Computed values

crystal  symmetry  system  functional  remark  diffusion barrier in the (001) plane without zero-point correction [eV]  ZPE-corrected diffusion barrier in the (001) plane [eV]
Ti2AlC  P63/mmc  Cl migration by the interstitial mechanism  r²SCAN  not checked against measurements; a lower path may have been missed  1.12  1.10
trigonal N1 Ta2  P-31m  He_i diffusion  r²SCAN  not checked against measurements; reaching this path from the most stable site may cost more  0.36  0.32